PdAuSn8 (space group C222, orthorhombic), ε_[010] = -0.8%, uniaxial; DFT (PBEsol); lattice constant a 6.484 Å; lattice constant b 11.42 Å; lattice constant c 6.512 Å; density 8.633 g/cm³; mean distance to the nearest neighbour 2.792 Å; shortest distance from Au to its first shell of neighbours 2.849 Å
aktashite (Cu6Hg3As4S12); HSE06 hybrid DFT; theoretical smallest direct gap 1.181 eV